| Compound | System | Method | Remark | Result |
|---|---|---|---|---|
| amorphous indium-gallium oxide (1:2 In:Ga) | Ga atom (bonded to 4 O; 3.81 Å from the defect) at an O vacancy holding one H (charge -1; as H on metal; the missing O was bonded to 1 In and 3 Ga; nearest metals Ga at 1.4 Å, Ga at 2.0 Å, Ga at 2.3 Å, In at 3.1 Å and Ga at 3.3 Å) | LAK on r2SCAN geometries | such values missed their lab check; a learned potential made the glass; metals trap two of the electrons, and in HSE06 such forms are almost never as stable as charge +1 | ⁷¹Ga quadrupole coupling constant (C_Q) 16.8 MHz |
| amorphous gallium-zinc oxide (5:1 Ga:Zn) | Ga atom (bonded to 4 O; 3.23 Å from the defect) at interstitial H (charge -1; as a hydroxyl; nearest metals Ga at 2.4 Å, Ga at 2.5 Å, Ga at 2.8 Å, Ga at 3.0 Å and Ga at 3.2 Å) | r2SCAN | such values missed their lab check; a learned potential made the glass; metals trap two of the electrons; includes a lasting rearrangement of the glass | ⁷¹Ga quadrupole coupling constant (C_Q) -13.1 MHz; quadrupole asymmetry parameter η 0.63 |